DFT results

formula  symmetry  experiment  theory  compression modulus [GPa]
rock salt gallium arsenide  Fm-3m  GaAs (F-43m): bulk modulus = 74.7 GPa  GFN1-xTB (tight binding)  70
aluminum monosulfide  Fm-3m  -  PBEsol  78